Simulation summary

1. SrRuTeO6 (P312, no. 149): PBEsol elastic constant C44 41.95 GPa, largest spin moment on one atom 1.447 μB, Poisson's ratio (Hill average) 0.307, longitudinal speed of sound in a polycrystal 5.475 km/s, transverse speed of sound in a polycrystal 2.887 km/s, elastic Debye temperature 397.6 K
2. PdPtLiZn (I4/mmm, no. 139), on the lattice of PdPtAuZn: PET-OMAD-S (machine-learned potential) elastic constant C44 45.63 GPa, Poisson's ratio (Hill average) 0.274, longitudinal speed of sound in a polycrystal 3.201 km/s, transverse speed of sound in a polycrystal 1.785 km/s, elastic Debye temperature 241.0 K
3. In6N5As (P31m): GFN1-xTB (tight binding) elastic constant C44 18.91 GPa, Poisson's ratio (Hill average) 0.353, Vickers hardness (empirical estimate) 3.472 GPa, longitudinal speed of sound in a polycrystal 4.019 km/s, transverse speed of sound in a polycrystal 1.917 km/s, elastic Debye temperature 243.0 K
4. Ru6PtNi2 (P-3m1, no. 164): PET-OMat-S (machine-learned potential) elastic constant C44 109.3 GPa, Poisson's ratio (Hill average) 0.280, longitudinal speed of sound in a polycrystal 5.820 km/s, transverse speed of sound in a polycrystal 3.216 km/s, elastic Debye temperature 448.1 K